DFT results

According to mBEEF, a (100) slab of AuV5 (Cmmm) (6.5 Å slab) has a density of states within about 0.2 eV of the Fermi level of 1.343 states/eV per atom.